LAK on r2SCAN geometries gives a Ga atom (bonded to 4 O; 3.01 Å from the defect) at interstitial H (charge -1; as H on metal; nearest metals In at 1.8 Å, In at 2.8 Å, Ga at 3.0 Å, Zn at 3.2 Å and In at 3.3 Å) in amorphous InGaZnO₄ with a low mass density of 5.24 g cm⁻³ (remark: such values missed their lab check; a learned potential made the glass; usually not the lowest form at this charge; includes a lasting rearrangement of the glass) a quadrupole coupling C_Q of ⁷¹Ga of -20.8 MHz.
transition-state theory on ωB97M-V//r2SCAN+rVV10 gives Mo(CO)6 adsorbed on non-crystalline SiO₂ with 4.1 surface OH groups per square nanometer (slab cell with a surface area of 1.45 nm²) (remark: not checked against measurements; one patch of a glass that a learned potential made; the slab has a lower form) a Arrhenius activation energy of molecular desorption (250 °C) of 0.67 eV, a log10 of the rate constant of molecular desorption in s⁻¹ (150 °C) of 9.6, a log10 of the rate constant of molecular desorption in s⁻¹ (250 °C) of 11.1, a log10 of the rate constant of molecular desorption in s⁻¹ (350 °C) of 12.2 and a log10 of the rate constant of molecular desorption in s⁻¹ (450 °C) of 12.9.